La2PdCuO6 (R-3) by PBEsol → volume 12.0 Å³ per atom
trigonal ordered PtS₀.₇₅Se₀.₂₅Te (P3m1) by rev-vdW-DF2 → volume 22.0 Å³ per atom
monoclinic NiAgRu₆ (P2/m) by PBEsol → volume 13.4 Å³ per atom
trigonal RbIrSbO₆ (P312) by SevenNet-0 (machine-learned potential) → volume 17.1 Å³ per atom
tetragonal La₅InSe₄ (I4/m) by PBEsol → volume 28.6 Å³ per atom
trigonal Mg₃Pd₄Ga₂ (P-3m1), +2.4% biaxial strain in the (0001) plane by HSE06 → volume 16.0 Å³ per atom
rhombohedral Pt₂CuAl₄ (R-3m) by SevenNet-0 (machine-learned potential) → volume 15.4 Å³ per atom
Ca2AuCu4As3 (P-4m2), +1.2% biaxial strain in the (001) plane by PBEsol → volume 17.6 Å³ per atom